## an O vacancy with 2 La in place of 2 Hf beside it near the interface of orthorhombic HfO2(100) on amorphous SiO2, 0.3 Å into the orthorhombic HfO2 from interface 1
TASK results
remark: one site in one model; shallow levels aren't counted
q_stable at EF = E_VBM of orthorhombic HfO2: 2 e
favoured charge state with the Fermi level at the conduction band edge of orthorhombic HfO2: -2 e